{"formula": "ordered NbTe0.5Se2.5", "sg": "Pm, No. 6", "xc": "r2SCAN+D3(BJ)", "remark": "doubtful", "E_mix (ref. NbTe3 and NbSe3, both P21/m) [meV atom⁻¹]": 6.377}